Calculated properties

The reaction Zr* + 4 F* + 4 HCOOH(g) → Zr vacancy + Zr(HCOO)4(g) + 4 HF(g) at a top Zr atom (originally bonded to already come out onto the surface, 6.4 Å from its site, and has 6 F) on fluorinated monoclinic ZrO2(-111), with 18.0 F per nm² (in a rebuilt form of the surface, 1.33 nm² cell) was studied in rev-vdW-DF2//r2SCAN+rVV10 (remark: r2SCAN+rVV10 missed its lab check on which materials etch; the surface has many rebuilt forms, and lower ones may exist; the surface is metastable, as it has a lower form), where its energy change of the overall reaction per etched atom equals 3.05 eV. Within BEEF-vdW on rescaled rev-vdW-DF2 geometries, a single Pt-for-Cu substitution in the uppermost atomic plane of Cu(111) (remark: the same calculation in rev-vdW-DF2 missed its lab check on pure metals) is found to have a substitutional formation energy E_form (Pt supplied by solid platinum, Cu removed to solid copper) of -0.63 eV and a ΔE_seg (this site minus the equivalent site at 4.1 Å depth) of -0.02 eV. Mo(HN(CH3)2)(NH) adsorbed on Mo/N-terminated β-Mo2N(001) was studied in optB88-vdW//rev-vdW-DF2 (remark: the same calculation in rev-vdW-DF2 missed its lab check), where its formation energy relative to Mo(s), CH4(g), NH3(g) and H2(g) equals 1.04 eV. Within r2SCAN on r2SCAN+rVV10 geometries, a surface Al atom (bonded to 3 O, and to O of the adsorbate; 0.4 Å above the adsorbate-free surface's top heavy atom) beside intact adsorbed AlMe2(OiPr) on clean α-Al2O3(0001) surface (coverage = 0.73/nm2) (remark: at best metastable, as a reacted form is lower) is found to have a ground-state Bader charge of Al of 2.48 e and a final-state Bader charge of Al, including the core-hole charge of 2.94 e. Within RPBE//rev-vdW-DF2, the reaction CH3Cl* → CH3* + Cl* on Co(0001) (remark: not checked against measurements) is found to have a surface reaction energy ΔE, each adsorbate in its own cell of -1.27 eV. Within RPBE//r2SCAN+rVV10, the reaction triazole → C2H2N3* + H* (by N-H scission, on the surface's metal atoms; triazole = 1,2,4-triazole) on bare TiN(100) (1.16 nm² cell) (remark: r2SCAN+rVV10 missed its lab check on barriers; its electronic state is in doubt) is found to have an E_TS − E_IS, with the adsorbed state as initial state (IS) of 1.19 eV. The reaction H* + H* → H2(g) (recombinative desorption) at neighbouring atoms of two dimers in one row (Ge-H and Si-H) on otherwise clean Ge(001)-2×1 (2.56 nm² cell) was studied in transition-state theory on rev-vdW-DF2//r2SCAN+rVV10 (remark: r2SCAN+rVV10 missed its lab check on barriers), where its log10[k(300 °C)/s⁻¹] equals 0.6, its log10[k(400 °C)/s⁻¹] equals 2.5 and its log10[k(500 °C)/s⁻¹] equals 3.9. A Ge atom (bonded to 1 H at 1.52 Å, 2 Si at 2.35 to 2.41 Å and 1 Ge at 2.42 Å; 1.4 Å into the Si0.75Ge0.25 from the interface) in a stack of SiO2 on unstrained Si0.75Ge0.25(001) was studied in HSE06 (remark: one small model of the interface; the alloy is an ordered stand-in), where its ground-state IAO charge of Ge equals 0.01 e. the gas-phase dissociative ionization e⁻ + TiCl2(NMe2) → TiCl(NMe2)⁺ + Cl + 2 e⁻ was studied in CCSD(T)//ωB97X-D3(BJ) (remark: not checked against measurements), where its thermochemical threshold E_th(0 K) equals 11.69 eV. Within PBEsol, Hf0.5Zr0.5O2 in the tetragonal P42/nmc structure with Sm replacing 12.5% of the cations, charge-balanced by vacancies on 3.12% of the O sites (zero stress, one Hf14Zr14Sm4O62 special quasirandom structure (SQS)) (remark: the same calculation in r2SCAN+rVV10 missed its lab check; the tetragonal cell is distorted, and is tetragonal only on average; nearer to cubic than to tetragonal) is found to have a mean static dielectric constant at fixed strain of 32.7, a minimum principal static dielectric constant (clamped, constant strain) of 27.3, a second-largest principal static permittivity at constant strain of 32.6 and a highest principal static k value at fixed strain of 38.0. Within r2SCAN+rVV10, the reaction C5H5* + H* → CpH (ligand's removal by adsorbed hydrogen; following CpH → C5H5* + H*) on bare Mo(110) surface (surface supercell of 1.12 nm²) is found to have a transition-state interatomic distance of the H–C bond made in the reaction of 1.49 Å, a TS bond length r(H–Mo), shortest of 3 bonds broken in the reaction of 3.01 Å, a TS bond length r(H–Mo), longest of 3 bonds broken in the reaction of 5.71 Å, a TS bond length r(C–Mo), shortest of 9 bonds broken in the reaction of 2.15 Å, a TS bond length r(C–Mo), longest of 9 bonds broken in the reaction of 4.68 Å and a lower bound on the size of the imaginary frequency along the reaction coordinate at the TS of 952 cm^-1. Within RPBE on rescaled rev-vdW-DF2 geometries, Ag in place of one Ti atom 1.3 Å below the Al-terminated γ-TiAl(110) surface (indices of the four-atom cell) (remark: the same calculation in rev-vdW-DF2 missed its lab check on pure metals) is found to have a substitutional formation energy E_form (Ag supplied by solid silver, Ti removed to solid titanium) of 0.61 eV and a ΔE_seg (this site minus the equivalent site at 4.2 Å depth) of -0.22 eV. Within scalar-relativistic ωB97M-V, the Mg–Ru pair (neutral atoms, isolated) (lowest state identified, atoms colliding head-on, vs. initial relative kinetic energy) (remark: not checked against measurements) is found to have a turning-point distance for a collision energy of 1 eV of 1.910 Å, a turning-point distance for a collision energy of 3 eV of 1.754 Å, a turning-point distance for a collision energy of 10 eV of 1.505 Å, a turning-point distance for a collision energy of 30 eV of 1.249 Å, a turning-point distance for a collision energy of 100 eV of 0.979 Å and a turning-point distance for a collision energy of 300 eV of 0.731 Å. Within LAK ΔSCF on r2SCAN geometries, an O atom (bonded to 3 Hf at 2.05 to 2.25 Å; 2.9 Å from the defect's centre; 4.3 Å into the amorphous HfO2 from the electrode's outer plane) at interstitial O (2.0 Å into the amorphous HfO2 from the electrode's outer plane) in a stack of amorphous layers of HfO2 and SiO2 between TiN(001) contacts with 1.7 × 10¹⁴ cm⁻² of additional oxygen (remark: atoms' shifts narrowly missed their lab check; one small model of the interface; includes a wider rearrangement of the stack; atoms move off their sites) is found to have an O 1s CLS vs. the same atom with the defect absent of -0.22 eV. A pair made of the In vacancy and a H interstitial in monoclinic InGaZnO4 (P2/m) (Ga and Zn ordered in rows, charge -2, Cs symmetry, local vibrational mode: the 2nd highest of 3, a bend or wag of H across its bond to O) was studied in RPBE at r2SCAN's lattice, where its harmonic frequency ω equals 832 cm^-1. Within scalar-relativistic PBE0, the Mg–Co pair (neutral atoms, isolated) (lowest state identified, atoms colliding head-on, vs. initial relative kinetic energy) (remark: not checked against measurements) is found to have a turning-point distance for a collision energy of 1 eV of 1.909 Å, a turning-point distance for a collision energy of 3 eV of 1.705 Å, a turning-point distance for a collision energy of 10 eV of 1.398 Å, a turning-point distance for a collision energy of 30 eV of 1.123 Å, a turning-point distance for a collision energy of 100 eV of 0.869 Å and a turning-point distance for a collision energy of 300 eV of 0.642 Å.